Computed values

formula	space group	case	method	remark	result
pristine W(110)	-	reaction Mo(NMe2)4 → C8H23MoN4* + H* (by C-H scission; Mo(NMe2)4 = tetrakis(dimethylamido)molybdenum), cell footprint 1.13 nm²	r2SCAN+rVV10	other bonds change too	C-H distance at the transition state (a bond that the reaction breaks) 1.44 Å; lower bound on the transition state's imaginary frequency 1220 cm-1
gas-phase dissociative ionization e⁻ + GeCl3(NHMe) → GeCl3 + NHMe⁺ (rearranged) + 2 e⁻	-	-	ωB97M-V//ωB97X-D3(BJ)	not checked against measurements	thermochemical threshold energy at 0 K 9.23 eV
pristine Cu(111)	-	reaction Ru(chd)(CO)3 → Ru(chd)(CO)2* + CO* (Ru(chd)(CO)3 = tricarbonyl(1,3-cyclohexadiene)ruthenium), cell footprint 0.88 nm²	r2SCAN+rVV10	-	Bader charge of the reacting Cu atom at the transition state 0.13 e; Bader charge of the reacting Ru atom at the transition state 0.66 e; Bader charge of the reacting C atom at the transition state 0.72 e
aqueous cleavage of the Zn-O bond of Zn(OH)(H2O)2-OIn(OH)2(H2O) (a cluster model of an oxide of In, Ga, Zn or Sn, such as IGZO or ITO) by oxalic acid	-	3 additional explicit water molecules, 1 M etchant, alternative to the lowest pathway found, incoming group binds to the metal first	LC-ωPBE-D3(BJ)/SMD//B3LYP-D4	this method missed its lab check; the vibrations don't confirm a saddle; the metal has fewer neighbors than in many solids, so may react far more easily than its film; the metal may hold too few waters; ωB97M-V's barriers on metals are below measured ones; forms with a further bridge, which can be much lower, were left out	Gibbs energy barrier at 25 °C (largest rise from the reactants or any minimum reached first) 41.1 kJ/mol
the reactant complex of the gas-phase protolysis Al(CH3)3 + (CH3)3CNH2 → Al((CH3)3CNH)(CH3)2 + CH4	-	singlet	PBE0-D3(BJ)//ωB97X-D3(BJ)	not checked against measurements	enthalpy at 298 K relative to the separated reactants -110.3 kJ/mol
amorphous SiO2 with 4.1 OH per 100 Å² of surface	-	tricarbonyl(1,3-cyclohexadiene)ruthenium adsorbed, cell footprint 1.45 nm², gas pressure set to 10 Pa	transition-state theory on HSE06-D3(BJ)//r2SCAN+rVV10	not checked against measurements; one patch of a glass that a learned potential made; the slab has a lower form	log10 of the equilibrium fractional coverage by the intact molecule, ignoring reactions (250 °C) -5.9
SiH3(NMe2) adsorbed on bare α-MoO3(010)	-	not dissociated, surface concentration 0.77E14 cm-2	r2SCAN+rVV10	the gap nearly closes, so it's sensitive to the cell and method; at best metastable, as a reacted form is lower in r2SCAN+rVV10	deformation energy of the surface 0.03 eV; deformation energy of the adsorbate 0.05 eV; interaction energy of the deformed adsorbate and surface -0.60 eV; nonlocal dispersion term of the adsorption energy -0.27 eV
Mo(110), with half a layer of O in threefold hollows (2×1)	-	O atom (in C6H15O3Si; bonded to C and Si; one of 2 alike) of reacted Si(OEt)4 (split into C6H15O3Si (on Mo and O) and C2H5O (on Mo)), coverage 0.89 per nm²	r2SCAN on r2SCAN+rVV10 geometries	other products may be lower; the hole is probably overscreened in this small cell	Bader charge of O (with the core hole, counting its charge) -0.79 e; adsorbate's gain of Bader electrons with the core hole (which overstates the charge transfer) 0.31
CH3C(O)CHCHCHC + O → CH3C(O)CHCCHC + OH reaction with all species adsorbed on Ru(0001)	-	-	rev-vdW-DF2	-	C-H distance in the transition state (breaking bond) 1.47 Å; H-O distance in the transition state (forming bond) 1.24 Å; magnitude of the transition state's imaginary frequency (rigid slab) 1464 cm-1; net Bader charge on the adsorbate in the transition state -1.74 e; zero-point correction to the forward barrier -0.18 eV
SiCl4 on fluorinated cubic bixbyite Y2O3(111) with F_br at 3.1 nm⁻²	-	not dissociated, surface concentration 0.52E14 cm-2	r2SCAN+rVV10	at best metastable, as a reacted form is lower in r2SCAN+rVV10	net Bader charge on the adsorbate -0.04 e; vacuum level shift on adsorption 0.64 eV
monoclinic ZrO2	P21/c	F-for-O substitution, charge 0, spin 1/2, on the O site with 3 Zr at a mean 2.09 Å, about C1 symmetry, nucleus: Zr with 6 O at 2.09 to 2.29 Å and 1 F at 2.22 Å, with the most spin	r2SCAN on HSE06 geometries	-	net spin on the atom (in its Voronoi cell) 0.293 electrons
amorphous AlN	-	one H2O molecule, at one cell's lowest site, centred 2.11 Å from the nearest atom of the undisturbed glass, closest contact H to N 1.39 Å, at rest	r2SCAN+rVV10	a learned potential made the glass; for the intact gas, which may also react with the glass	harmonic wavenumber of the guest with the glass held still (highest mode) 2740 cm-1; harmonic wavenumber of the guest with the glass held still (2nd highest mode) 1940 cm-1; harmonic wavenumber of the guest with the glass held still (3rd highest mode) 1520 cm-1; harmonic wavenumber of the guest with the glass held still (4th highest mode) 1130 cm-1; harmonic wavenumber of the guest with the glass held still (5th highest mode) 1040 cm-1; harmonic wavenumber of the guest with the glass held still (6th highest mode) 770 cm-1